DFT results

HSE06 ΔSCF on r2SCAN geometries run on amorphous In-Zn-O with In:Zn = 1:3, Zn atom (neighbours O at 1.93, 1.94 and 1.96 Å; H at 1.68 Å; nearest metal Zn at 2.70 Å; 1.68 Å from the defect) at interstitial H (charge -1; as H on metal; nearest metals Zn at 1.7 Å, In at 1.9 Å, Zn at 2.2 Å, In at 2.5 Å and Zn at 2.9 Å) (remark: not checked against measurements; a learned potential made the glass; usually not the lowest form at this charge; without the cell's charged background, about 0.2 eV higher per unit of positive charge) finished: core-level Zn 2p binding-energy shift (relative to its element's mean in the defect-free film) = -0.12 eV